{"formula": "TiNiGe", "sg": "P-6m2", "case": "on the lattice of TiIrGe", "xc": "DFT-PBEsol", "lowest optical phonon at the zone centre (negative if imaginary) [cm⁻¹]": 119.8}
{"formula": "Ba2SH2", "sg": "P-3m1", "case": "at 3 GPa", "xc": "DFT-PBEsol", "volume [Å³ per atom]": 23.1}
{"formula": "Ba3In2As3P", "sg": "C2", "xc": "DFT-PBEsol", "remark": "doubtful", "static dielectric constant": 21.5}
{"formula": "Cd3SSe2", "sg": "Cmc2_1", "xc": "HISS", "calculated band gap [eV]": 2.24}
{"formula": "ScZr4Cd", "sg": "Cmmm", "xc": "PET-MAD-S 1.6 (machine-learned potential)", "bulk modulus [GPa]": 72}
{"formula": "Ti2RuPdGa2", "sg": "P-6m2", "case": "at 12 GPa", "xc": "DFT-PBEsol", "volume [Å³ per atom]": 13.7}
{"formula": "CuBS2", "sg": "I-42d", "case": "+1% uniaxial strain along [110]", "xc": "DFT-r2SCAN", "static dielectric constant": 9.1}
{"formula": "MnMoN2", "sg": "P6_3/mmc", "xc": "AM05", "remark": "not the ground state", "density of states within about 0.2 eV of the Fermi level [states/eV per atom]": 0.705, "spin polarisation near the Fermi level [%]": -6.55, "largest spin moment on one atom [μB]": 2.723}
{"formula": "LaCu2Al", "sg": "P6_3/mmc", "xc": "DFT-HSE06", "density of states within about 0.2 eV of the Fermi level [states/eV per atom]": 0.629}
{"formula": "Ga3P2As", "sg": "C222", "xc": "HISS", "calculated band gap [eV]": 2.27}
{"formula": "YRuSi", "sg": "P-6m2", "xc": "DFT-PBEsol", "bulk modulus [GPa]": 99}
{"formula": "InAl2AsSb2", "sg": "P3m1", "xc": "DFT (LDA)", "volume [Å³ per atom]": 28.2}
{"formula": "ordered Rb0.5Na0.5TaO3", "sg": "Fm-3m", "case": "on the lattice of KNaTa2O6", "xc": "DFT-HSE06", "calculated band gap [eV]": 3.59}
{"formula": "Mo3Ir", "sg": "Pm-3n", "xc": "HSE12", "density of states within about 0.2 eV of the Fermi level [states/eV per atom]": 0.689}
{"formula": "KCuAgBiCl6", "sg": "R3", "xc": "DFT-PBEsol", "volume [Å³ per atom]": 28.9}
{"formula": "Sn2PbSi", "sg": "P-6m2", "case": "on the lattice of Sn2GeSi", "xc": "HSE12s", "calculated band gap [eV]": 0.00}
{"formula": "ordered InTe0.25Se0.25S0.5", "sg": "R3m", "xc": "rVV10", "bulk modulus [GPa]": 29}
{"formula": "SrHN", "sg": "Cmcm", "xc": "optB88-vdW", "formation energy [eV per atom]": -1.03}
{"formula": "B2NP", "sg": "P-4m2", "xc": "GFN1-xTB (tight binding)", "elastic constant C13 [GPa]": 135.2, "elastic constant C33 [GPa]": 456.6, "elastic constant C44 [GPa]": 220.4, "Poisson's ratio (Hill average)": 0.181, "Vickers hardness (empirical estimate) [GPa]": 28.81, "longitudinal speed of sound in a polycrystal [km/s]": 12.53}
{"formula": "ZnBi2TiO6", "sg": "R3", "xc": "DFT-PBEsol", "lowest optical phonon at the zone centre (negative if imaginary) [cm⁻¹]": 87.83, "mean electronic relative permittivity": 6.876, "long-wavelength refractive index (mean over directions)": 2.622, "birefringence (extraordinary less ordinary index)": -0.164}
{"formula": "Ag2ZrP2", "sg": "P-3m1", "xc": "DFT-r2SCAN", "density of states within about 0.2 eV of the Fermi level [states/eV per atom]": 0.084}
{"formula": "CsSnFBr2", "sg": "P21/m", "xc": "DFT-HSE06", "calculated band gap [eV]": 3.61}
{"formula": "HgZn2Te3", "sg": "P3m1", "case": "+3.6% shear strain between [1-100] and [11-20]", "xc": "Stillinger-Weber (force field)", "remark": "without LO-TO splitting", "highest zone-center phonon [cm⁻¹]": 271}
{"formula": "Ba3MoO6", "sg": "C2/m", "case": "+1% biaxial strain in the (010) plane", "xc": "DFT-PBEsol", "lowest optical phonon at the zone centre (negative if imaginary) [cm⁻¹]": 68.46, "mean electronic relative permittivity": 4.930, "long-wavelength refractive index (mean over directions)": 2.220}